Calculated properties

DFT (r2SCAN) run on amorphous InGaZnO4 (a-InGaZnO4), Zn atom (bonded to 5 O; 3.61 Å from the defect) at an O vacancy (charge 0; the missing O was bonded to 3 In and 1 Zn; nearest metals In at 1.5 Å, In at 2.0 Å, In at 2.4 Å, Zn at 2.5 Å and Zn at 3.1 Å) (remark: not checked against measurements; a learned potential made the glass; with the core hole its sign may differ) finished: Zn 1s BE shift (initial state only) vs. mean Zn BE of the defect-free film = 0.24 eV, Zn 1s binding energy shift in the initial-state approximation, relative to the same atom without the defect = 0.07 eV